Calculated properties

formula  space group  case  theory  remark  result  experimental value
Li2GeTeO6  R3, #146  +1% isotropic strain within the (0001) plane  LAK  -  hole eff. mass (directional harmonic avg.) 2.269 mₑ; strain energy per atom 1.636 meV atom⁻¹; mean in-plane stress σ_∥ (positive = tensile) 3.047 GPa  -
Ga2AlSb3  Imm2, #44  at a pressure of 1.5 GPa  PET-MAD-S 1.6+D3(BJ) (machine-learned potential)  -  lowest zone-center optical phonon frequency (negative if imaginary) 55.46 cm⁻¹  -
HfZrTiN3  Imm2, #44  -3% isotropic strain within the (001) plane  GGA-PBE  -  unit-cell parameter a 3.071 Å; cell parameter along the b axis 4.346 Å; unit cell dimension c 9.720 Å; density ρ 9.206 g/cm3; mean distance to the closest neighbouring atom 2.174 Å; smallest first-neighbour distance of zirconium 2.173 Å  -
ordered Cd0.75Hg0.25Se  P-43m, #215  -  GGA-PBEsol  without LO-TO splitting  highest phonon wavenumber at q = 0 (without LO–TO splitting) 184 cm⁻¹  -
SrRh2  Fd-3m  -  r²SCAN  -  lowest zone-center optical phonon frequency (negative if imaginary) 76.59 cm⁻¹  -
PtSi  Pm-3m  -  LDA (VWN)  -  N(E) within ~0.2 eV of E_F 0.336 states/eV per atom; average electron speed at the Fermi level 9.499 10⁵ m/s  -
cubic europium titanate  -  -  WC  doubtful  N(E) within ~0.2 eV of E_F 0.224 states/eV per atom; DOS spin polarization near E_F 65.01 %  -
ordered Zn0.5Hg0.5Se0.5Te0.5  Pmm2, #25  +4.5% isotropic strain within the (001) plane  GGA-PBEsol  -  strain energy per atom 16.43 meV atom⁻¹; mean in-plane stress σ_∥ (positive = tensile) 2.069 GPa  -
bcc iron  -  -2% isotropic strain within the (001) plane  GGA-PBE  -  density ρ 8.322 g/cm3; mean distance to the closest neighbouring atom 2.438 Å; smallest first-neighbour distance of iron 2.438 Å; first-shell Fe bond distance (max.) 2.438 Å; ε_zz (z normal to the (001) plane) 2.285 %  unstrained Fe (Im-3m): density 7.8 g/cm³ (99.98% pure)
tetragonal PbTiO3  P4mm  +1% biaxial strain in the (001) plane  GGA-PBE  doubtful: it relaxed to a cell whose proportions differ from the given one's by over 8%  theoretical lowest direct bandgap 2.914 eV  -
ordered Sn0.5Si0.5O2  Pmn21, #31  +2.4% isotropic strain within the (001) plane  GGA-PBE  -  first-shell Si bond distance (max.) 1.954 Å; ε_zz (z normal to the (001) plane) -2.390 %  -
ordered In0.375Sc0.625N  P3m1, #156  lattice parameters set to In3Ga5N8 values  GGA-PBEsol  -  hole eff. mass (directional harmonic avg.) 0.560 mₑ  -
VPtSe4  P2/m  -  HSE  -  theoretical E_g 0.00 eV  -
B2 cobalt aluminide  Pm-3m, #221  at a pressure of 6 GPa  MEAM (force field)  without LO-TO splitting  highest phonon wavenumber at q = 0 (without LO–TO splitting) 312 cm⁻¹  -
In4AlP5  Imm2  at 2 GPa  GGA-PBE  -  unit-cell parameter a 4.100 Å; cell parameter along the b axis 20.51 Å; unit cell dimension c 5.794 Å; density ρ 4.369 g/cm3; mean distance to the closest neighbouring atom 2.473 Å; smallest first-neighbour distance of phosphorus 2.365 Å  -
cubic indium nitride  -  -2.4% biaxial strain parallel to (001), zero out-of-plane strain  GGA-PBE  -  strain energy per atom 16.18 meV atom⁻¹; mean in-plane stress σ_∥ (positive = tensile) -6.950 GPa  -